Calculated properties

PBE gives Si8Ti3W3Zr2 (Pmm2, no. 25) a formation energy of -0.32 eV/atom.

PBE gives AlCTaTi (R3m, no. 160) a formation energy of -0.62 eV/atom.

PBEsol predicts that Ag3In5 (Amm2) has a formation energy of 0.02 eV/atom.

PBE+D3(BJ) predicts that CuIn (P4/mmm, no. 123) (input structure: Cmmm, No. 65) (remark: doubtful: it includes the strain energy of another functional's geometry) has a formation energy of 0.17 eV/atom.

LDA predicts that InN3Sc2 (P-3m1, no. 164) (remark: doubtful: it includes the strain energy of another functional's geometry) has a formation energy of -1.77 eV/atom.

rev-vdW-DF2 gives ordered Si0.5Ge0.5O2 (P-4m2, no. 115) a formation energy of -2.15 eV/atom.

PET-OMAD-S+D3(BJ) (machine-learned potential) predicts that ordered HfS1.5Se0.5 (P3m1, no. 156) has a formation energy of -1.61 eV/atom.

PBE+U gives MnAlBO4 (Ccc2) a formation energy of -2.84 eV/atom.

LDA gives ordered In0.5Al0.5N (P3m1, no. 156) (remark: doubtful: it includes the strain energy of another functional's geometry) a formation energy of -0.87 eV/atom.

PBE predicts that NbO6Pb2Zr (P4/mmm, no. 123) has a formation energy of -2.18 eV/atom.

PBE predicts that YAlO3 (yttrium orthoaluminate) (R-3c, no. 167) has a formation energy of -3.31 eV/atom. Measurements on YAlO3 (perovskite, Pnma) find a formation enthalpy of -1813.4 kJ/mol (298 K).

PBEsol gives O5RuW (Amm2, no. 38) a formation energy of -1.62 eV/atom.